Computed values

LuTiTaO6 (P21); GGA-PBE; volumetric mass density: 7.77 g/cm³; energy relative to competing phases: 44 meV/atom; energy of cohesion: 7.15 eV per atom
LaEuCo2O6 (Pmn21); r2SCAN meta-GGA; bulk modulus: 188 GPa
cubic perovskite cesium calcium chloride (Pm-3m); G0W0 from r2SCAN (with r2SCAN's spin-orbit coupling added); smallest direct bandgap in single-shot GW (G₀W₀) with spin–orbit effects: 8.69 eV; calculated G₀W₀+SOC gap difference E_g(direct) − E_g(fundamental): 0.18 eV
SrMn4Bi5 (P-6m2), transition: Curie; PBE force theorem; Curie-Weiss temperature Θ_CW from force-theorem exchange parameters: 597 K; magnon bandwidth from the magnetic force theorem: 113 meV; coefficient D of the long-wavelength magnon dispersion ħω ≈ Dq² from the force theorem: 329 meV Å²
Gd3PdAg2Al3 (P-62m); r2SCAN meta-GGA; calculated energy band gap: 0.00 eV
CuMn2AlSe4 (P-4m2); GGA-PBE; magnetization M: 0.00 μ_B/atom
RbBi2F7 (Cmmm); r2SCAN meta-GGA; Bi s-orbital contribution to the top of the valence band: 30 %
Pt4Sn7Sb6 (R3); GGA-PBE; enthalpy of formation: -0.34 eV per atom
Cs2MgHgF6 (Fm-3m); HSE06 hybrid DFT; calculated smallest valence-to-conduction band separation at the same k-point: 5.04 eV; volumetric mass density: 5.95 g/cm³; energy relative to competing phases: 11 meV/atom
Sc2AlGe2 (P4/mbm), temperature: 1600; PET-MAD; average linear CTE (300–1600 K, MD with a universal MLIP): 18.0 ppm/K; largest minus smallest linear CTE along the crystallographic axes (300 to 1600 K, molecular dynamics with a foundation potential): 16.2 ppm/K
CaAgUCl6 (P-6); r2SCAN+rVV10; enthalpy of formation: -2.13 eV per atom
PtSnI6 (P42/mcm); r2SCAN+rVV10; average volume per atom: 35.6 Å³ per atom
GaO (gallium monoxide) (C2/m); r2SCAN meta-GGA; volumetric mass density: 5.68 g/cm³; energy of cohesion: 4.46 eV per atom; electronic DOS g(E_F): 0.134 per eV per atom
Rb2CuPdCl5 (P4/mmm); r2SCAN meta-GGA; volumetric mass density: 3.73 g/cm³; energy relative to competing phases: 11 meV/atom; energy of cohesion: 3.17 eV per atom
SiAs2S5 (P-421m); r2SCAN+D4; volumetric mass density: 2.57 g/cm³; energy relative to competing phases: 39 meV/atom
Lu3Os7B2 (R-3m); GGA-PBE; volumetric mass density: 16.74 g/cm³; energy relative to competing phases: 101 meV/atom; energy of cohesion: 7.27 eV per atom; electronic DOS g(E_F): 0.82 per eV per atom
NiInF6 (P312); r2SCAN+U; average volume per atom: 12.3 Å³ per atom
NiFeO(AsO4) (P-1); HSE06 hybrid DFT; calculated smallest valence-to-conduction band separation at the same k-point: 3.06 eV; volumetric mass density: 5.13 g/cm³
LuHBr (R-3m); r2SCAN+rVV10; volumetric mass density: 7.62 g/cm³; energy relative to competing phases: -52 meV/atom; energy of cohesion: 4.16 eV per atom; electronic DOS g(E_F): 0.12 per eV per atom
NiMoF6 (R-3); r2SCAN meta-GGA; average volume per atom: 12.6 Å³ per atom
GdZrReB6 (Pmma); r2SCAN meta-GGA; magnetization M: 0.77 μ_B/atom
MgW3N6 (P63/mmc); r2SCAN meta-GGA; magnetization M: 0.00 μ_B/atom
LaTaO4 (lanthanum tantalate) (Cmcm); r2SCAN meta-GGA; volumetric mass density: 7.45 g/cm³; energy of cohesion: 7.36 eV per atom
CsRbO (R-3m); r2SCAN meta-GGA; volumetric mass density: 4.25 g/cm³; energy relative to competing phases: 13 meV/atom; energy of cohesion: 2.50 eV per atom
ScCuSi (P4/nmm); GGA-PBE; enthalpy of formation: -0.63 eV per atom
Cs2InGaCl6 (Fm-3m); HSE06 hybrid DFT; calculated energy band gap: 2.29 eV
CsMgAlSb2 (P3m1), no spin; r2SCAN+rVV10; volumetric mass density: 4.22 g/cm³; energy of cohesion: 2.91 eV per atom
U2WOs2 (Cmcm); r2SCAN meta-GGA; maximum magnetic moment on an individual atom: 0.82 μ_B; magnetization: 0.00 T; unsigned degree of spin polarisation at E_F: 0.0 %
NbVB2O6 (R-3); the learned potential PET-OMATPES, at its own relaxed structure and not DFT's; V_0 (MLIP-relaxed structure): 9.83 Å³ per atom; MLIP formation energy (MLIP-relaxed structures): -2.509 eV per atom; formation energy with respect to competing phases, with relaxations and energies from the same ML interatomic potential: 31 meV/atom
CsCoAuAs (P4/nmm); r2SCAN meta-GGA; calculated energy band gap: 0.00 eV
Li3P2O2N3 (Cmc21); r2SCAN meta-GGA; enthalpy of formation: -1.61 eV per atom
ReCl4 (Fdd2); r2SCAN+rVV10; average volume per atom: 22.7 Å³ per atom